First-principles data

| Compound | Space group | Case | Theory | Remark | Result |
|---|---|---|---|---|---|
| single Nb atom on free-standing ML 1H-WSe2 with an in-plane Se divacancy, both vacancies in the top face at adjacent sites | - | - | rev-vdW-DF2 on r2SCAN+rVV10 geometries | not checked against measurements; the top is a crossing of two electronic states; from below, a trap on the path costs more to leave; leaving the opening costs more | barrier to pass through the sheet from where it lands (from above) 3.77 eV |
| amorphous In-Ga-Zn oxide (In:Ga:Zn = 2:3:1) | - | 13 O atoms (those within 4 Å of the defect) at an O vacancy (charge +2; the missing O was bonded to 1 In and 2 Ga; nearest metals Ga at 1.9 Å, Ga at 2.3 Å, In at 2.5 Å, In at 3.0 Å and Ga at 3.2 Å) | r2SCAN meta-GGA | not checked against measurements; a learned potential made the glass; without the cell's charged background, about 0.2 eV higher per unit of positive charge | mean initial-state O 1s binding-energy shift (relative to the same atoms without the defect) 0.39 eV |
| adsorbate-free Ta(110) | - | Cl atom (in Cl3Hf; bonded to Hf) of the adsorbed product of the step HfCl4 → HfCl3* + Cl*, surface coverage 0.81 nm⁻² | r2SCAN on r2SCAN+rVV10 geometries | the product may have lower forms | Bader charge of Cl (ground state) -0.65 e |
| bare rutile GeO2(110) | - | etch step ClF3(g) → ClF2 (on 1 O) + F (on 1 Ge) (ClF3 breaking its Cl-F bond), 1.07 nm² cell | HSE06-D3(BJ)//r2SCAN+rVV10 | sensitive to the slab's thickness | calculated gap of the thin slab with its surface states (before the step) 3.49 eV; highest occupied level of the slab (before the step, relative to vacuum) -9.18 eV; lowest unoccupied level of the slab (before the step, relative to vacuum) -5.68 eV; calculated gap of the thin slab with its surface states (with the products adsorbed) 3.54 eV |
| 4H-SiC | P63mc | S on C's site next to S on C's site, 4H polytype, charge +1, spin 1/2, on the hexagonal site of C and the quasi-cubic site of C, about Cs symmetry, nucleus: Si with 3 C at 1.84 to 1.86 Å and 1 S at 2.29 Å, with the most spin | HSE06 hybrid DFT | the isotropic part lacks core polarization | isotropic ²⁹Si hyperfine coupling a -80.6 MHz; axial ²⁹Si hyperfine coupling b (A∥ = a + 2b) -31.4 MHz |
| the reaction HI* → H* + I* on Si-terminated NbSi2(10-12) precovered with 9.8 Si per nm² | - | 1.53 nm² cell | harmonic transition-state theory on optB88-vdW//rev-vdW-DF2 | the same calculation in rev-vdW-DF2 missed its lab check on clean surfaces' barriers; an adsorbed state may be short-lived; no saddle, as the path falls straight to the products | log10 of the forward rate constant in s⁻¹ (200 °C) 12.9; log10 of the forward rate constant in s⁻¹ (300 °C) 12.7; log10 of the forward rate constant in s⁻¹ (400 °C) 12.5 |
| intermediate of the gas-phase ligand exchange Ir(hfac)(CO)2 + Si2H6 → IrH(CO)2 + CF3C(O)CHC(CF3)OSiH2SiH3 | - | singlet, whose only reacting bonds are the old Ir-O and the new Ir-H; hfac: hexafluoroacetylacetonate | ωB97X-D3(BJ) | - | entropy at 298 K and 1 bar relative to the separated reactants -161.7 J/(mol K); Ir-Si distance (additional bond between the two reactants) 2.36 Å; Ir-Si Mayer bond order (additional bond between the two reactants) 0.89; total Hirshfeld charge on the first reactant's atoms 0.14 e |
| a-In-Zn-O (cation ratio In:Zn = 2:1) | - | Zn atom (bonded to 4 O; 3.56 Å from the defect) at an O vacancy (charge 0; the missing O was bonded to 2 In and 1 Zn; nearest metals In at 1.5 Å, In at 1.9 Å, Zn at 2.1 Å, Zn at 3.6 Å and In at 3.6 Å) | HSE06 on r2SCAN geometries | such values missed their lab check; a learned potential made the glass; includes a lasting rearrangement of the glass | quadrupole coupling C_Q of ⁶⁷Zn 29.6 MHz |
| TaSi2 | P6222, #180 | Be dissolved, element-rich limits at μi = μi(pure element) or where a vacancy formation energy reaches zero, other compounds neglected | PBEsol on r2SCAN geometries | not checked against measurements | equilibrium activation energy of diffusion as an interstitial, from its most stable site (Ta-rich) 3.76 eV; equilibrium activation energy of diffusion as an interstitial, from its most stable site (Si-rich) 2.89 eV |
| ZrN | Fm-3m, #225 | uniaxial deformation normal to the (100) planes, Poisson effect suppressed | r2SCAN meta-GGA | - | strain energy (at 1.2% tensile strain) 2.8 meV/atom; strain energy (at 3% tensile strain) 16.3 meV/atom; strain energy (at 6% tensile strain) 58.6 meV/atom; strain energy (at 9% tensile strain) 118.3 meV/atom |
| gas-phase reaction Ru(C2H5)Cp(CO)2 + Si(OH)(OSiH3)3 → Ru(C2H5)(OH)(CO)2 + Si(OSiH3)3(cyclo[CHCHCHCHCH]) | - | second reactant: a molecular model of a lone silanol; surface modeled: silica | ωB97M-V//ωB97X-D3(BJ) | another of the model's groups binds in the highest saddle, which may lie too low | Eckart tunneling factor at the highest transition state (100 °C) 1; Eckart tunneling factor at the highest transition state (200 °C) 1; Eckart tunneling factor at the highest transition state (300 °C) 1; Eckart tunneling factor at the highest transition state (400 °C) 1 |
| InAlP2 | P-4m2 | Ag on Al's site, in the growth that favours it most, with chemical potentials relative to the elements of 0 eV for Ag and -1.42 eV for Al | r2SCAN with HSE06 band edges + a polaron self-interaction correction | not checked against measurements | formation energy with Fermi level at valence band top (charge -1) 2.64 eV; formation energy with Fermi level in mid gap 1.50 eV |
| the reaction AlCpCl2* → AlCpCl* + Cl* on Al/Rh-terminated RhAl(110) | - | - | RPBE//rev-vdW-DF2 | an adsorbate's ring lies on the surface, and has nearly left its metal | activation barrier from the adsorbed reactant 0.30 eV |
| a-InGaZnO4 (6.9 OH/nm²) | - | band of the O-H stretch of hydrogen-bonded OH bonded to two Zn (one mode per cell) at the reacting site before the step O-H* + O-SiH2(NHtBu)* → (O)2SiH2* + tBuNH2 (earlier: SiH2(NHtBu)2 binds at O-H and loses NHtBu as tBuNH2), A_cell = 1.2 nm² | rev-vdW-DF2 | one small patch, and a learned potential made the glass | mean length of the stretching bonds 0.984 Å |
| GaAlSb2 | P-4m2 | interstitial Mn, an ordered alloy | r2SCAN+rVV10 with HSE06 band edges | a lower state may be missing; a further charge may be stable | highest stable charge 2 e; lowest stable charge 0.00 e |
| gas-phase ligand exchange Ti(N(CH3)2)2Cl2 + SiH2Cl2 → Ti(N(CH3)2)Cl3 + SiH2ClN(CH3)2 | - | - | ωB97X-D3(BJ) | - | transition-state entropy at 298 K and 1 bar (relative to the separated reactants, singlet path, step 2 of 2) -223.1 J/(mol K); zero-point contribution to the transition-state enthalpy (relative to the separated reactants, singlet path, step 2 of 2) 11.4 kJ/mol |
| gaseous As(SiH3)2 | - | name: bis(silyl)arsenic | binary-encounter-Bethe (BEB) theory on G0W0 levels//ωB97X-D3(BJ) | not checked against measurements | total electron-impact ionization cross section at 70 eV 13.7 Å²; total electron-impact ionization cross section at 100 eV 12.5 Å²; total electron-impact ionization cross section at 200 eV 9.04 Å²; total electron-impact ionization cross section at 500 eV 4.92 Å²; total electron-impact ionization cross section at 1000 eV 2.89 Å² |
| wurtzite GaN | - | Li_Ga–F_N center, charge +1, spin 1/2, about Cs symmetry, nucleus: N with 4 Ga at 1.95 to 1.96 Å, 3.0 Å from the atom with the most spin, mean of 2 alike | PBEsol on HSE06 geometries | - | isotropic ¹⁴N hyperfine coupling a 2.56 MHz; axial ¹⁴N hyperfine coupling b (A∥ = a + 2b) 2.65 MHz; quadrupole coupling eQVzz/h of ¹⁴N 0.29 MHz; net spin on the atom (in its Voronoi cell) 0.050 electrons |
| gaseous SiMe3(dmae) | - | name: (2-dimethylaminoethoxy)trimethylsilane | binary-encounter-Bethe (BEB) theory on G0W0 levels//ωB97X-D3(BJ) | not checked against measurements | total electron-impact ionization cross section at 70 eV 28.9 Å²; total electron-impact ionization cross section at 100 eV 28.1 Å²; total electron-impact ionization cross section at 200 eV 22.2 Å²; total electron-impact ionization cross section at 500 eV 13.0 Å²; total electron-impact ionization cross section at 1000 eV 7.83 Å² |
| β-Si3N4 | - | Si_N–Al_Si center, N sublattice position coordinated by 3 Si atoms, mean separation 1.73 Å, total spin magnetization 1 μB (charge state +1), 0 μB (charge state 0) | HISS | one charge is never the lowest (negative U); the pair isn't bound at some charges; this method missed its lab check | transition level above valence band (+1/0) 2.19 eV; transition level below conduction band (+1/0) 4.43 eV |
| rhombohedral TiBaO3 | - | Si_Ti, best-case growth conditions for incorporation, μ_Si = -7.38 eV and μ_Ti = -8.23 eV with the elemental standard states as zero | r2SCAN with HSE06 band edges | not checked against measurements | formation energy with Fermi level at valence band top (charge 0) 1.88 eV; formation energy with Fermi level in mid gap 1.88 eV |
| borophosphosilicate glass with a 3:2:14 molar ratio of boron to phosphorus to silicon (model composition Si28B6P4O75) | - | reaction P-O + H2S → P-SH + H-O of one molecule with one P-O bond, precursor complex for attack on P bonded to 4 O at one representative 1.57 Å bond, leaving O bonded to 1 P and 1 Si, 123° bond angle at that O | r2SCAN+rVV10 | the glass is a bond-switching model | distance from the attacked P to the leaving O 1.57 Å; distance from the attacked P to the molecule's S 3.66 Å; distance from the molecule's S to the transferred H 1.34 Å; distance from the leaving O to the transferred H 4.30 Å |
| initially bare TiN(100), after 2.8 exchanges per nm² of N for 3 Cl | - | one impact of a neutral 25 eV Ar atom, incident along the normal, aimed at a point 0.1 Å from the highest Ti atom, on a line that passes 0.10 Å from Ti at the top and 0.09 Å from N 1.9 Å below the top, slab at 0 K, at the moment of the greatest force on the projectile | r2SCAN+rVV10 on r2SCAN geometries | not checked against measurements; one trajectory, not a mean | potential energy (relative to the slab at rest and the projectile far away) 15.83 eV |
| 1L MgCl2 on 1L SnS2 with parallel alignment and AbC-AbC stacking order | - | stacking listed bottom to top, anions in uppercase, layers strained to a common in-plane lattice constant | HSE06-D3(BJ) on r2SCAN+rVV10 geometries | not checked against measurements | electrostatic potential step (vacuum above minus below) 79.5 mV |
| adsorbate-free Pt(111) | - | surface Pt atom (bonded to 9 Pt, and to W of the adsorbate; 0.1 Å above the adsorbate-free surface's top heavy atom; Pt-Pt 2.74 to 2.86 Å, Pt-adsorbate W 2.89 Å) beside the adsorbed product of the step W(CO)5* → W(CO)4* + CO* (earlier: W(CO)6 dissociates at its bond to CO), surface coverage 0.94 nm⁻² | r2SCAN ΔSCF on r2SCAN+rVV10 geometries | its lab check passed, but had no case like this; the program warned about the relaxation's electronic state; the product may have lower forms | core-level Pt 4f7/2 binding energy (from the Fermi level, calibrated to one measured line) 70.88 eV; core-level Pt 4f7/2 binding-energy shift (relative to the substrate's own line) -0.18 eV; initial-state part of the Pt 4f7/2 shift (relative to the substrate's own line) -0.35 eV; final-state (screening) part of the Pt 4f7/2 shift (relative to the substrate's own line) 0.17 eV |
| reaction Sc(acac)3* → Sc(acac)2* + acac* on Al/Sc-terminated Al3Sc(111) precovered with 4.9 CH3 per nm² | - | 2.03 nm² cell, acac: acetylacetonate | r2SCAN+rVV10//rev-vdW-DF2 | the same calculation in rev-vdW-DF2 missed its lab check on clean surfaces' barriers; DFT didn't follow the whole path; it binds differently on the clean surface | energy of the transition state less that on the clean surface, both relative to the gas 1.88 eV |
| AlH(CH3)2/RuAl(100) (Al termination, PF3 precoverage 1.9 nm⁻²) | - | lateral cell area: 1.07 nm² | optB88-vdW//rev-vdW-DF2 | the same calculation in rev-vdW-DF2 missed its lab check on clean surfaces; it may split as it lands | adsorption energy (negative if bound) -2.18 eV; change in adsorption energy from the clean surface (positive if weaker) -0.21 eV |
| rhombohedral AlLaO3 | R-3c, #167 | Rh_Al, chemical potentials referenced to the elemental phases | HSE06 hybrid DFT | a hybrid suits this metal reservoir poorly; not checked against measurements | formation energy with Fermi level in mid gap 6.00 eV; most stable charge with Fermi level in mid gap 0.00 e; formation energy with Fermi level at valence band top (charge +2) 3.85 eV; formation energy with Fermi level at valence band top (charge +1) 4.54 eV; formation energy with Fermi level at valence band top (charge 0) 6.00 eV; formation energy with Fermi level at valence band top (charge -1) 10.48 eV |
| amorphous In-Ga oxide (In:Ga = 1:2) | - | Ga atom (bonded to 5 O; to 4 O without the defect; 2.13 Å from the defect) at an O vacancy holding one H (charge -1; as H on metal; the missing O was bonded to 3 Ga; nearest metals Ga at 1.9 Å, Ga at 2.1 Å, Ga at 2.4 Å, Ga at 2.7 Å and Ga at 3.4 Å) | LAK on r2SCAN geometries | such values missed their lab check; a learned potential made the glass; it may ionize in a larger cell; metals trap two of the electrons, and in HSE06 such forms are almost never as stable as charge +1; the sign means little, as η is near 1 | quadrupole coupling C_Q of ⁷¹Ga -15.8 MHz |
| Co diffusion along the coincidence interface of Cu(111) with two sheets of 2H-MoS2 | - | 19:12 heterointerface supercell, azimuthal angle 6.6°, misfit strain of -0.2% and -0.2% accommodated in MoS2 | rev-vdW-DF2 | the same calculation in r2SCAN missed its lab check; an idealized interface | energy of the substitutional Co above the most stable state of Co there 0.03 eV; energy of the pair of substitutional Co and a vacancy on Cu sites above the most stable state of Co there 0.51 eV; energy of the Co interstitial or interstitialcy above the most stable state of Co there 0.00 eV |
| c-In2O3 | - | Vac_In–Sn_In center, on In bonded to 6 O at 2.18 Å on average and In bonded to 6 O at 2.19 Å on average, magnetization 2 μB per cell at charge +2 and 1 μB per cell at charge +1 | r2SCAN + one-dimensional multiphonon theory with HSE06 coupling | one charge would lose its carrier to a band; from an extrapolated curve; other routes probably dominate; depends on where the coupling is taken; such values missed their lab check badly, and real capture can be far faster | direct multiphonon capture cross-section at 300 K (electron capture at charge +2) 6e-18 cm² |
| cubic diamond (C) | - | Vac_C–O_C center, charge +1, spin 1/2, about Cs symmetry, nucleus: C with 4 C at 1.54 to 1.56 Å, 2.43 Å from the atom with the most spin, mean of 2 alike | HSE06 hybrid DFT | may be spin-contaminated | isotropic ¹³C hyperfine coupling a 28.5 MHz; axial ¹³C hyperfine coupling b (A∥ = a + 2b) 4.54 MHz; net spin on the atom (in its Voronoi cell) 0.034 electrons; net s spin on the atom (in its PAW sphere) 0.004 electrons; net p spin on the atom (in its PAW sphere) 0.022 electrons |